Computed values

- cesium copper fluoride CsCu2F6 (I41/amd): DFT-r2SCAN highest magnetic moment on any atom 0.98 Bohr magnetons, magnetization 0.00 T, magnitude of the spin polarisation P at the Fermi energy 0.0 %, lowest energy among non-FM spin configurations, referenced to FM -42 meV per magnetic atom